Calculated properties

formula	space group	case	theory	remark	lowest stable charge [e]
ordered Ga0.5Al0.5Sb	P-4m2, no. 115	As substituting for Al (As(Al)), ordered alloy	r²SCAN+rVV10 with HSE06 band edges	-	0.00
ordered GeSe0.75S0.25	P-1, no. 2	Ti interstitial (Ti(i)), ordered alloy	DFT-HSE06	a lower state may be missing; a charge may not be stable; this method missed its lab check	-2
3R-MoS2	R3m	Cu on Mo's site	DD-RSH-CAM	this method missed its lab check	-2
Al7BN8	Cm, no. 8	Hf substituting for B (Hf(B)), ordered alloy	DD-RSH-CAM	a lower state may be missing; the carriers may be the host's own; a charge may not be stable; a further charge may be stable; this method missed its lab check	-1
cubic Dy2O3	-	Ti interstitial (Ti(i))	DFT-HSE06	a lower state may be missing; a charge may not be stable; this method missed its lab check	-2
zircon-type ZrSiO4	-	Be substituting for Si (Be(Si))	DFT-HSE06	-	-2
ordered Mg0.25Zn0.75Se	P-43m, no. 215	Cu substituting for Mg (Cu(Mg)), ordered alloy	DFT-HSE06	this method missed its lab check	-1
ceria (CeO2)	Fm-3m, no. 225	Co interstitial (Co(i))	r²SCAN with HSE06 band edges	a lower state may be missing; a further charge may be stable	0.00
2H-MoSe2	P63/mmc	Ag on Mo's site	DD-RSH-CAM	a charge may not be stable	-2
ordered In0.25Al0.75P	P-43m, no. 215	Li substituting for Al (Li(Al)), ordered alloy	DFT-HSE06	-	-2
zinc blende CdTe	F-43m, no. 216	Mo interstitial (Mo(i))	DD-RSH-CAM	a lower state may be missing; a further charge may be stable; this method missed its lab check	0.00
ferroelectric LiTaO3	R3c, no. 161	Pt interstitial (Pt(i))	DD-RSH-CAM	a lower state may be missing; a further charge may be stable; this method missed its lab check	-2
ordered In0.5Al0.5P	P-4m2, no. 115	F substituting for P (F(P))	r²SCAN with HSE06 band edges	a charge may not be stable	-2
rhombohedral perovskite LaAlO3	-	B substituting for La (B(La))	DFT-HSE06	-	-2
α-MoTe2	-	Sc substituting for Mo (Sc(Mo))	DFT-HSE06	a charge may not be stable; not checked against measurements	-3
B4C	Cm	interstitial Ag	DD-RSH-CAM	a lower state may be missing; the guest may have taken a host atom's site; a further charge may be stable; this method missed its lab check	-3